First-principles data

We ran r²SCAN on the W solute–vacancy exchange jump into a neighboring Rh site of Rh [Fm-3m] (hop length 2.69 Å, hop vector (0, 0.5, 0.5) in units of the lattice vectors a, b, c) (remark: not checked against measurements) and found that its energy barrier is 2.39 eV.
When the jump of one solute Nb atom into a neighboring Ta vacancy in Ta [Im-3m] (2.86 Å jump with fractional vector 0.5, 0.5, 0.5) is calculated with r²SCAN (remark: not checked against measurements), the energy barrier is 0.63 eV.
We ran GGA-PBEsol on the Cr solute–vacancy exchange jump into a neighboring Mo site of Mo [Im-3m] (hop length 2.73 Å, hop vector (0.5, 0.5, 0.5) in units of the lattice vectors a, b, c) (remark: not checked against measurements) and found that its energy barrier is 1.23 eV.
We ran GGA-PBEsol on the Ga solute–vacancy exchange jump into a neighboring Al site of Al [Fm-3m] (hop length 2.83 Å, hop vector (0, 0.5, 0.5) in units of the lattice vectors a, b, c) (remark: not checked against measurements) and found that its energy barrier is 0.37 eV.
When the exchange of a host Lu atom with a neighboring Lu vacancy in LuSi [Cmcm] (hop length 3.75 Å, hop vector (0, 0, -1) in units of the lattice vectors a, b, c) is calculated with RPBE (remark: not checked against measurements), the energy barrier is 3.24 eV.
We ran GGA-PBEsol on the Mg solute–vacancy exchange jump into a neighboring Cu site of Cu [Fm-3m] (hop length 2.53 Å, hop vector (0, 0.5, 0.5) in units of the lattice vectors a, b, c) (remark: not checked against measurements) and found that its energy barrier is 0.29 eV.
When the exchange of a host Ni atom with a neighboring Ni vacancy in Al3Ni5 [Cmmm] (2.47 Å hop from Ni 2a to Ni 4e, jump vector (0.25, 0.25, 0) in fractional coordinates, a < b) is calculated with r²SCAN (remark: not checked against measurements), the energy barrier is 1.30 eV and the energy barrier of the reverse jump is 1.08 eV.
When the jump of one host Ca atom into a neighboring Ca vacancy in CaSi [Cmcm] (3.9 Å jump with fractional vector 0, 0, -1) is calculated with r²SCAN (remark: not checked against measurements), the energy barrier is 1.74 eV.
When the Ru solute–vacancy exchange jump into a neighboring W site of W [Im-3m] (hop length 2.74 Å, hop vector (0.5, 0.5, 0.5) in units of the lattice vectors a, b, c) is calculated with GGA-PBEsol (remark: not checked against measurements), the energy barrier is 1.24 eV.
We ran GGA-PBEsol on the Rh solute–vacancy exchange jump into a neighboring Ir site of Ir [Fm-3m] (hop length 2.72 Å, hop vector (0, 0.5, 0.5) in units of the lattice vectors a, b, c) (remark: not checked against measurements) and found that its energy barrier is 2.32 eV.
When the exchange of a host Al atom with a neighboring Al vacancy in ReAl6 [Cmcm] (hop between symmetry-related 8f Al sites 2.69 Å apart, Δr = (0, 0, 0.3) in direct coordinates) is calculated with RPBE (remark: not checked against measurements), the energy barrier is 0.41 eV.
When the exchange of a host Al atom with a neighboring Al vacancy in ZrAl3 [I4/mmm] (Al(4c) → Al(4c) jump between equivalent sites, d = 2.83 Å, fractional displacement (-0.5, -0.5, 0), D0_23 structure) is calculated with RPBE (remark: not checked against measurements), the energy barrier is 0.80 eV.